1. (101) face of α-cristobalite (SiO2) bearing 4.9 single silanols (≡Si–OH) per square nanometre, reaction Ga-O-H* + AlMe3 → Ga-O-AlMe2* + CH4 (next cycle's ligand exchange; following O-H* + GaMe3 → O-GaMe2* + CH4 and then O-GaMe2* + H2O → O-GaMe(OH)* + CH4 and then O-GaMe(OH)* + H2O → O-Ga(OH)2* + CH4; the grafted Ga is bonded to one O and one OH of the surface), 1.63 nm² supercell: r2SCAN+rVV10 (remark: not checked against measurements; the starting surface has a lower form) reactant adsorption energy (negative if bound) -1.50 eV, net energy change from isolated reactants to isolated products -2.12 eV, net energy change from isolated reactants to isolated products at the most favorable site examined -2.31 eV, reaction energy ΔE from non-interacting reactants to adsorbed products, desorption not included -2.21 eV, energy required to desorb the gaseous product 0.10 eV
2. H-terminated diamond(100)-(2×1) with one H per dimer atom, etch step (*C)2(*CH)CH + I(g) → (*C)2(*CH)C• + HI(g) (I• taking H), 1.01 nm² surface cell: HSE06-D3(BJ)//r2SCAN+rVV10 with a CCSD(T) cluster correction (remark: not checked against measurements; the gas has taken charge in one state, which semilocal DFT tends to put too low; without the halogen atom's spin-orbit coupling) adsorption energy before reaction (negative if bound) -0.36 eV
3. bare NiO(100), etch step COF2(g) → COF (on 1 Ni and 1 O) + F (on 2 Ni), with the surface's Ni-O parted (COF2 breaking its C-F bond), 1.38 nm² cell: HSE06-D3(BJ)//r2SCAN+rVV10 (remark: not checked against measurements; no Hubbard U; the adsorbed state is a chemically bound adduct; the path starts from an adduct) adsorption energy before reaction (negative if bound) -0.96 eV
4. CoCl2 (10-14) with one CoCl2 unit added, ligand transfer Cl* + Hacac → acac* + HCl, which hands acac to the added Co atom (originally bonded to 4 Cl), 1.49 nm² surface cell: r2SCAN+rVV10 (remark: not checked against measurements) adsorption energy before reaction (negative if bound) -1.55 eV, energy of reaction between the separated reactants and the separated products -0.78 eV, final-state energy before desorption, relative to the separated reactants -1.09 eV, energy change on desorption of the gaseous product 0.31 eV
5. 4H-SiC(11-20) that is otherwise covered with H, reaction N2(g) → N2* (addition to dangling bonds; one N atom bonds to each site) at two top atoms that face each other across a trough (bare Si and bare C), 1.07 nm² surface cell: RPBE//r2SCAN+rVV10 (remark: not checked against measurements; one of the step's bonds has already formed) adsorption energy before reaction (negative if bound) 0.05 eV
6. hydroxylated (0001) surface of α-Al2O3 with a bridging OH density of 15.3 nm⁻², reaction O-AlEt2* + H2O2 → O-AlEt(OEt)* + H2O (oxidant's insertion; following O-H* + AlEt3 → O-AlEt2* + C2H6; the grafted Al is bonded to one O and one OH of the surface), 1.37 nm² surface cell: HSE06-D3(BJ)//r2SCAN+rVV10 (remark: not checked against measurements) adsorption energy before reaction (negative if bound) -0.80 eV, E(separated products) − E(separated reactants) -4.45 eV, product-complex energy relative to the separated reactants (products adsorbed, not yet desorbed) -4.92 eV, ΔE_des of the gaseous product 0.47 eV
7. hydroxylated rutile SnO2(110) at terminal and bridging OH coverages of 4.7 and 4.7 per nm², reaction O-H* + InMe3 → O-InMe2* + CH4 (first ligand exchange), 1.29 nm² surface cell: r2SCAN+rVV10 (remark: not checked against measurements; sensitive to the slab's thickness) adsorption energy before reaction (negative if bound) -0.89 eV
8. hydrogen-passivated Si(100)-2×1 surface with one hydrogen atom on each dimer atom, etch step (*Si)2(*SiH)SiI + HI(g) → (*Si)(*SiH)SiI2 + *SiH (HI breaking the Si-Si back bond), 1.18 nm² surface cell: rev-vdW-DF2//r2SCAN+rVV10 (remark: not checked against measurements) reactant adsorption energy (negative if bound) -0.22 eV, product energy relative to the separated reactants 0.84 eV, product energy relative to the separated reactants at the best site found 0.04 eV